Calculated properties

Crystal & Symmetry & System & Method & Dopant's formation energy in mid-gap [eV] \\
\hline
m-ZrO2 & - & zirconium-site scandium (Sc_Zr) & the study of a defect (r2SCAN, against HSE06's band edges) & -0.03 \\
PX-phase PbTiO3 & - & titanium-site aluminum (Al_Ti) & the study of a defect (r2SCAN, against HSE06's band edges, with one trapped carrier's self-interaction removed) & 0.25 \\
PtC4O2N2H10Cl2 & P-1 & Ir on Pt's site & the study of a defect (r2SCAN+rVV10, against HSE06's band edges) & 1.19 \\
TiSi2O6 & C2/c & B on Si's site & the study of a defect (r2SCAN, against HSE06's band edges) & 1.10 \\
calciotantite (CaTa4O11) & - & tantalum-site zirconium (Zr_Ta) & the study of a defect (r2SCAN, against HSE06's band edges) & 0.45 \\
monoclinic YSc3O6 & P21/m, No. 11 & scandium-site magnesium (Mg_Sc) & the study of a defect (r2SCAN, against HSE06's band edges, with one trapped carrier's self-interaction removed) & -0.10 \\
MgZn3Se4 & P-43m & Li on Zn's site & the study of a defect (r2SCAN, against HSE06's band edges, with one trapped carrier's self-interaction removed) & 0.07 \\